Within r2SCAN+rVV10, ScAlCO (space group P6₃mc, hexagonal) is found to have an E_form of -1.96 eV per atom.